With optB86b-vdW on r2SCAN geometries, we obtain for V on Al's site in RhAl (space group Pm-3m) (remark: not checked against measurements) a defect formation energy of dissolved V, chemical potentials fixed by bulk V and bulk Al of 1.91 eV.

With PBEsol on r2SCAN geometries, we obtain for Ge incorporated on the Ni sublattice in Ni3Si (space group #221) (rich limits set by the pure elements or spontaneous vacancies, ignoring other compounds) (remark: not checked against measurements) a solution energy of Ge under Ni-rich conditions, relative to bulk Ge of 0.55 eV and a solution energy of Ge under Si-rich conditions, relative to bulk Ge of -0.16 eV.

With r²SCAN, we obtain for an interstitial Ti atom in amorphous hydrogenated silicon carbonitride, a-SiCN:H, containing 21 at.% H (charge +2, Fermi level at mid-gap, mean over cells' lowest sites) (remark: not checked against measurements; the glass is a bond-switching model; the guest binds to a flaw of the glass in some cells) a heat of solution relative to bulk Ti of -0.96 eV and a solution energy (atomic Ti reference) of -5.60 eV.

With optB86b-vdW on r2SCAN geometries, we obtain for In incorporated on the N sublattice in Ta4N5 (space group #87) (the lowest of the inequivalent sites, rich limits set by the pure elements or spontaneous vacancies, ignoring other compounds) (remark: not checked against measurements) a solution energy of In under Ta-rich conditions, relative to bulk In of 3.90 eV and a solution energy of In under N-rich conditions, relative to bulk In of 5.95 eV.

Calculations on interstitial Li in IrO2 (space group P42/mnm) with PBEsol on r2SCAN geometries (remark: not checked against measurements) yield a dissolution energy of Li, referenced to bulk Li of -1.17 eV.

With r²SCAN, we obtain for Cr incorporated on the Mo sublattice in MoC (space group #187) (rich limits set by the pure elements or spontaneous vacancies, ignoring other compounds) (remark: not checked against measurements) a solution energy of Cr under Mo-rich conditions, relative to bulk Cr of 1.00 eV and a solution energy of Cr under C-rich conditions, relative to bulk Cr of 0.57 eV.

With RPBE on rescaled r2SCAN geometries, we obtain for interstitial F in Pd (space group #225) (most stable site, F next to 4 Pd, F taken from F2 gas) (remark: not checked against measurements; run without spin, though r2SCAN would give the crystal moments) a heat of solution without zero-point correction of 1.35 eV and a zero-point-corrected dissolution energy (zero-point term from r²SCAN) of 1.38 eV.

With RPBE on r2SCAN geometries, we obtain for Mn incorporated on the Pd sublattice in Pd2Si (space group #189) (the lowest of the inequivalent sites) (remark: not checked against measurements) a defect formation energy of dissolved Mn, chemical potentials fixed by bulk Mn and bulk Pd of 0.71 eV.

Calculations on Au on N's site in Ta4N3 (space group I4/mmm) (vacancy-ordered rock-salt structure, the lowest of the inequivalent sites) with RPBE on r2SCAN geometries (remark: not checked against measurements) yield an Au impurity formation energy, referenced to bulk Au and N2 of 7.32 eV.

Calculations on interstitial Ta in TiSi (space group #62) with r²SCAN (remark: not checked against measurements; it pushes an atom of Ti off its site) yield a dissolution energy of Ta, referenced to bulk Ta of 5.64 eV.

With optB86b-vdW on r2SCAN geometries, we obtain for substitutional Sn in Hf (space group #194) (remark: not checked against measurements) a dissolution energy of Sn, referenced to bulk Sn of -0.80 eV.

Calculations on F trapped at a vacancy of C in Ti2CN (space group I41/amd) (F next to 6 Ti, one N atom moved from its own site to a site of C, including the vacancy's formation, F taken from HF with release of H2, removed C referred to the pure element) with r2SCAN+rVV10 on rescaled r2SCAN geometries (remark: not checked against measurements) yield a heat of solution without zero-point correction of 0.03 eV and a zero-point-corrected dissolution energy (zero-point term from r²SCAN) of -0.03 eV.

With r²SCAN, we obtain for Mo incorporated on the Al sublattice in PtAl2 (space group #225) (remark: not checked against measurements) a defect formation energy of dissolved Mo, chemical potentials fixed by bulk Mo and bulk Al of 2.41 eV.

Calculations on Ir on Hf's site in HfC (space group Fm-3m) with PBEsol on r2SCAN geometries (remark: not checked against measurements) yield a defect formation energy of dissolved Ir, chemical potentials fixed by bulk Ir and bulk Hf of 4.52 eV.

Calculations on an additional titanium atom in the amorphous Al2O3 matrix (charge +2, Fermi level at mid-gap, mean over cells' lowest sites) with DD-PBE0 on r2SCAN geometries (remark: not checked against measurements; a learned potential made the glass) yield a solution energy (atomic Ti reference) of -6.26 eV.

With DD-PBE0 on r2SCAN geometries, we obtain for an additional molybdenum atom in the amorphous Ta3N5 matrix (charge +5, Fermi level at mid-gap, mean over cells' lowest sites) (remark: not checked against measurements; a learned potential made the glass) a solution energy (atomic Mo reference) of -8.43 eV.

Calculations on interstitial Pd in Ti (space group #194) with optB86b-vdW on r2SCAN geometries (remark: not checked against measurements) yield a dissolution energy of Pd, referenced to bulk Pd of 1.18 eV.

With r²SCAN, we obtain for Ti on Al's site in Ru2Al3 (space group I4/mmm) (the lowest of the inequivalent sites) (remark: not checked against measurements) a defect formation energy of dissolved Ti, chemical potentials fixed by bulk Ti and bulk Al of -0.49 eV.

With r²SCAN, we obtain for Fe incorporated on the Si sublattice in WSi2 (space group #139) (rich limits set by the pure elements or spontaneous vacancies, ignoring other compounds) (remark: not checked against measurements; may not be converged with the cell's size) a solution energy of Fe under W-rich conditions, relative to bulk Fe of 1.13 eV and a solution energy of Fe under Si-rich conditions, relative to bulk Fe of 1.60 eV.

With optB86b-vdW on r2SCAN geometries, we obtain for interstitial Li in Ta2C (space group #164) (remark: not checked against measurements) a dissolution energy of Li, referenced to bulk Li of 3.52 eV.

With r2SCAN+rVV10, we obtain for one H2O molecule in CaMgSi2O6 (amorphous) (at one cell's lowest site, centred 1.84 Å from the nearest atom of the undisturbed glass, closest contact H to O 1.55 Å) (remark: not checked against measurements; a learned potential made the glass; bonds of the glass change; for the intact gas, which may also react with the glass) an E(host + dissolved gas) − E(host) − E(free gas) of -1.43 eV and a solution-energy zero-point correction ΔE_ZPE of 0.11 eV.

With r²SCAN, we obtain for Fe incorporated on the N sublattice in Ta2N (space group #162) (the lowest of the inequivalent sites, rich limits set by the pure elements or spontaneous vacancies, ignoring other compounds) (remark: not checked against measurements) a solution energy of Fe under Ta-rich conditions, relative to bulk Fe of 3.55 eV and a solution energy of Fe under N-rich conditions, relative to bulk Fe of 6.64 eV.

Calculations on Cd on V's site in VN (space group P-6m2) with PBEsol on r2SCAN geometries (remark: not checked against measurements; a structure wasn't relaxed in its final electronic state) yield a defect formation energy of dissolved Cd, chemical potentials fixed by bulk Cd and bulk V of 7.04 eV.

With optB86b-vdW on r2SCAN geometries, we obtain for K on Ta's site in TaN (space group P-6m2) (rich limits set by the pure elements or spontaneous vacancies, ignoring other compounds) (remark: not checked against measurements; a structure wasn't relaxed in its final electronic state) a solution energy of K under Ta-rich conditions, relative to bulk K of 6.81 eV and a solution energy of K under N-rich conditions, relative to bulk K of 4.14 eV.